Crystal & Symmetry & Case & Theory & Static frequency of the softest supercell mode at 300 K from SCPH with an MLIP [1/cm] & Lowest cell-doubling ω$_{static}$ (SCPH, 300 K, MLIP) [1/cm] & Static frequency of the lowest Γ-point optical phonon, if polar, at 300 K from SCPH with a machine-learned potential [1/cm] & Anharmonicity measure σ^A at 300 K (SCPH, MLIP) & Vibrational contribution to the free energy at 300 K by SCPH with a machine-learned force field (MLFF) [meV/atom] & SCPH stabilisation temperature with a machine-learned force field [K] \\
\hline
GaAlTeO$_6$ & No. 102 & temperature: 300 & PET-OMAD, anharmonic (SCPH), on a structure that the potential relaxed and DFT didn't & 76 & 76 & 120 & 0.19 & 57.9 & 0.0 \\